Calculations on polar orthorhombic HfO2 (space group Pca2₁) (single-domain (111) epitaxial film at -3% in-plane biaxial strain, 1 ∥ long axis, 3 ∥ polarization defined relative to the fluorite phase) with DFT-PBEsol (remark: not checked against measurements) yield an elastic constant C44 of 95 GPa, an elastic constant C55 of 104 GPa and an elastic constant C66 of 147 GPa.

Calculations on an O atom (bonded to 2 In, 1 Ga and 1 Zn; to 2 In and 1 Ga without the defect; 1.72 Å from the defect) at interstitial H (charge -1; as a hydroxyl; nearest metals Ga at 2.3 Å, In at 2.4 Å, In at 2.6 Å, Zn at 2.7 Å and In at 2.9 Å) in amorphous In-Ga-Zn oxide (In:Ga:Zn = 2:1:2) with LAK on r2SCAN geometries (remark: such values missed their lab check; a learned potential made the glass; metals trap two of the electrons, and in HSE06 such forms are almost never as stable as charge +1) yield a quadrupole coupling C_Q of ¹⁷O of -3.82 MHz.

With r2SCAN+rVV10, we obtain for the removal of one surface atom as ZnCl2(g) on initially bare amorphous InGaZnO4, after replacing 7.7 O per nm² by 2 Cl each (1.16 nm² cell) (remark: not checked against measurements; a rebuilt layer, which a real surface needn't reach; an upper bound; one patch of a glass that a learned potential made) a removal energy (at the easiest site found, with any ligands taken from the surface) of 1.31 eV.

With r2SCAN + Landauer transport, we obtain for the fcc-Cu(111)/R-3m-CaSi2(11-20) interface (bottom layer named first, 12:1 surface-cell coincidence, residual strain ≤ 1.4%, close-packed rows at 1° to those of the preceding crystal) (remark: this method missed its lab check on sharp joins of pure metals; an idealized interface; sensitive to the cell, as the crystal has few channels) a specific resistance of 5.88 fΩ m², a mean electron reflection probability (incident from the lower Cu) of 90.0 %, a mean electron reflection probability (incident from the upper CaSi2) of 41.1 % and a Landauer conductance per area of 0.1115 ×10¹⁵ S/m².

Calculations on the reaction Al(acac)(CH3)* → Al(CH3)* + acac* on Ru(10-15) (acac: acetylacetonate) with RPBE//rev-vdW-DF2 (remark: this method puts whole depositions too far uphill) yield a reaction energy (each species adsorbed separately) of -0.47 eV.

With r2SCAN+rVV10, we obtain for the band of the bend of SiH bonded to Ge and two Si (2 modes per cell) at the reacting site before the step Si2H6(g) → Si2H5* + H* (at two bonded surface atoms (bare Ge and bare Ge)) on otherwise H-passivated (110) surface of Si (supercell cross-section 1.3 nm²) a harmonic wavenumber (intensity-weighted mean) of 620 cm-1 and a harmonic wavenumber with D in place of H of 459 cm-1.

Calculations on γ-CuTi [P4/nmm] ((110) single crystal, in-plane transport perpendicular to [1-10], fully diffuse surface scattering (p = 0)) with r2SCAN + a Boltzmann size-effect model (remark: not checked against measurements; its bulk resistivity comes from a calculation that missed its lab check) yield a square-wire resistivity at 295 K (5 nm wide) of 56.8 μΩ cm, a square-wire resistivity at 295 K (10 nm wide) of 41.2 μΩ cm and a square-wire resistivity at 295 K (20 nm wide) of 33.3 μΩ cm.

Calculations on N(i) in zinc-blende SiC (ground-state configuration along the migration path) with DFT (r2SCAN) (remark: a rival form or path lies close; not checked against measurements) yield a lowest principal value of the elastic dipole (positive if it expands the crystal) (charge 0) of 8.7 eV, a middle principal value of the elastic dipole (positive if it expands the crystal) (charge 0) of 12.1 eV and a highest principal value of the elastic dipole (positive if it expands the crystal) (charge 0) of 28.2 eV.

With B3LYP-D4/C-PCM, we obtain for Si–O bond cleavage in Si(OH)3-OGe(OH)3 (a cluster model of SiGe oxide) by H3PO4 in aqueous solution (explicit solvation by 3 further H2O, 1 mol dm⁻³ etchant, by an associative mechanism) (remark: this method missed its lab check) a Gibbs energy rise at 25 °C (between the two points that set ωB97M-V's barrier) of 49.3 kJ/mol.

With HSE06 (partly with r2SCAN force constants) + T-matrix and Boltzmann transport, we obtain for Sb(B) in zinc-blende BP (with 1 × 10²⁰ cm⁻³ of charge-neutral defects) (remark: the same calculation in r2SCAN missed its lab check; rough, as its electronic state depends on the k-points) a mean phonon-defect scattering rate from the force-constant change alone (1.5 THz) of 0.26 ns⁻¹, a mean phonon-defect scattering rate from the force-constant change alone (2 THz) of 0.95 ns⁻¹, a mean phonon-defect scattering rate from the force-constant change alone (3 THz) of 15 ns⁻¹, a mean phonon-defect scattering rate from the force-constant change alone (4 THz) of 170 ns⁻¹, a mean phonon-defect scattering rate from the force-constant change alone (6 THz) of 64 ns⁻¹ and a mean phonon-defect scattering rate from the force-constant change alone (8 THz) of 120 ns⁻¹.

Calculations on CHCC(a) → CH(a) + C2(a), CoAl(110), Al/Co termination with optB88-vdW//rev-vdW-DF2 (remark: not checked against measurements; the program warned about an electronic state) yield a reaction energy (each species adsorbed separately) of -0.09 eV.

With optB88-vdW//r2SCAN+rVV10, we obtain for the reaction O-H* + MoOCl4 → O-MoOCl3* + HCl on hydroxylated monoclinic ZrO2(-111), with 4.5 bridging OH per nm² (1.33 nm² cell) (remark: r2SCAN+rVV10 missed its lab check on barriers; a lower path may exist; includes a rearrangement of the surface) an activation barrier (from the adsorbed state) of 0.43 eV.

With PBEsol on r2SCAN geometries, we obtain for Mo_W in a-W64B20N16 (arithmetic mean over sites) (remark: not checked against measurements; a learned potential made the glass; sites were chosen for an easy hop of the host's atom) a binding energy to a neighbouring W vacancy (positive if they attract) of 0.01 eV, a barrier to hop into a neighbouring W vacancy of 0.64 eV and an activation energy of the vacancy hop relative to W's own (barrier difference less binding) of -0.11 eV.

With DFT-PBEsol, we obtain for an isolated Cu adatom at an Bi-alloyed A-type step edge on Cu(111) (Bi in alternate edge sites) (remark: the same calculation in r2SCAN+rVV10 missed its lab check on barriers; the adatom is metastable, as it's lower once it enters or rearranges the surface; the added element's arrangement is assumed) a hopping barrier on the upper terrace of 0.071 eV, a hopping barrier along the step's foot of 0.262 eV, a barrier for descending the step by a hop, from its upper edge of 0.861 eV, a Ehrlich-Schwoebel barrier by a hop (descent saddle less terrace saddle) of 0.789 eV, a barrier for descending the step by exchange, from its upper edge of 0.407 eV and a Ehrlich-Schwoebel barrier by exchange (descent saddle less terrace saddle) of 0.336 eV.

Calculations on the reaction N-H* + Mo(NtBu)2(NMe2)2 → N-Mo(NtBu)2(NMe2)* + HNMe2 (Mo(NtBu)2(NMe2)2 = bis(tert-butylimido)bis(dimethylamido)molybdenum) at a full inhibitor layer of acetylacetone (enol) (bound by Hacac + NH2* → C5H7O2* + NH3; 3.4 per nm²), less one molecule per cell, on amorphous Si3N4 with surface densities of 4.3 NH2 and 4.3 NH per nm² (A = 1.16 nm², P = 10 Pa) with transition-state theory on ωB97M-V//r2SCAN+rVV10 (remark: not checked against measurements; crowded by its periodic images; from a constrained structure, not a true saddle; its edge-sharing tetrahedra may be unusually reactive; one patch of a glass that a learned potential made; the slab has a lower form; with estimated vibrations) yield a log10 of the net rate per site in s⁻¹, ignoring competing reactions (150 °C) of -32.7, a log10 of the net rate per site in s⁻¹, ignoring competing reactions (250 °C) of -27.4 and a log10 of the net rate per site in s⁻¹, ignoring competing reactions (350 °C) of -23.9.

With r2SCAN+rVV10, we obtain for the reaction OH* → O* + H* (ligand's decomposition on a metal; following H2O → OH* + H) on bare Rh(111) (0.99 nm² cell) (remark: not checked against measurements; r2SCAN+rVV10's magnetism here may be an artefact) a reaction energy of -0.20 eV.